a-SiO<sub>2</sub> with a surface OH coverage of 4.1 per nm², WF6 adsorbed on a full inhibitor layer of bis(dimethylamino)dimethylsilane (bound by SiMe2(NMe2)2 + H* → SiC4H12N* + C2H7N; 2.1 per nm²), slab cell with a surface area of 1.45 nm²
functional: optB88-vdW//r2SCAN+rVV10
remark: not checked against measurements; one patch of a glass that a learned potential made; the slab has a lower form
ΔE<sub>ads</sub> for the molecularly adsorbed state (negative = stable): -0.57 eV

a-HfO<sub>2</sub> with a surface OH coverage of 6.7 per nm², tricarbonyl(trimethylenemethane)ruthenium adsorbed on a full inhibitor layer of (dimethylamino)trimethylsilane (bound by SiMe3(NMe2) + H* → SiC3H9* + C2H7N; 2.5 per nm²), less one molecule per cell,, slab cell with a surface area of 1.19 nm²
functional: r2SCAN+rVV10
remark: not checked against measurements; one patch of a glass that a learned potential made
ΔE<sub>ads</sub> for the molecularly adsorbed state (negative = stable): -0.78 eV

clean (110) surface of tungsten, (cyclopentadienyl)tris(dimethylamido)hafnium adsorbed on a full inhibitor layer of C6H6 (bound by C6H6 → C6H5* + ½ H2; 2.7 per nm²), slab cell with a surface area of 1.48 nm²
functional: optB88-vdW//r2SCAN+rVV10
remark: not checked against measurements
ΔE<sub>ads</sub> for the molecularly adsorbed state (negative = stable): -1.05 eV

H/O/TiN(111) with a full O layer on the next-layer N sites and an H:O ratio of 1:3, H sitting on O, bis(dimethylamino)dimethylsilane adsorbed, slab cell with a surface area of 0.93 nm²
functional: r2SCAN+rVV10
remark: not checked against measurements
ΔE<sub>ads</sub> for the molecularly adsorbed state (negative = stable): -1.20 eV

a-TiO<sub>2</sub> with a surface OH coverage of 4.1 per nm², MoO2Cl2 adsorbed on a full inhibitor layer of butanethiol (bound by BuSH + OH* → C4H9S* + H2O; 2.7 per nm²), slab cell with a surface area of 1.46 nm²
functional: ωB97M-V//r2SCAN+rVV10
remark: not checked against measurements; one patch of a glass that a learned potential made
ΔE<sub>ads</sub> for the molecularly adsorbed state (negative = stable): -1.37 eV

Cu2O(100) with 5.6 bridging OH per nm² (a model of copper's native oxide), carrying the product of O-H* + MoCl5 → O-MoCl4* + HCl, H2 adsorbed, slab cell with a surface area of 1.43 nm²
functional: optB88-vdW//r2SCAN+rVV10
remark: not checked against measurements
ΔE<sub>ads</sub> for the molecularly adsorbed state (negative = stable): -0.06 eV

amorphous Ta2O5 with 4.7 OH per nm², MoCl5 adsorbed on a full inhibitor layer of acetic acid (bound by AcOH + OH* → C2H3O2* + H2O; 3.9 per nm²), 1.27 nm² cell
functional: HSE06-D3(BJ)//r2SCAN+rVV10
remark: not checked against measurements; one patch of a glass that a learned potential made; the slab has a lower form
ΔE<sub>ads</sub> for the molecularly adsorbed state (negative = stable): -1.54 eV

bare Ru(0001), (2,4-dimethylpentadienyl)(ethylcyclopentadienyl)ruthenium adsorbed on a full inhibitor layer of trimethoxy(propyl)silane (bound by Si(nPr)(OMe)3 → SiC6H15O3* + ½ H2; 1.9 per nm²), less one molecule per cell,, 1.57 nm² cell
functional: r2SCAN+rVV10
remark: not checked against measurements
ΔE<sub>ads</sub> for the molecularly adsorbed state (negative = stable): -1.25 eV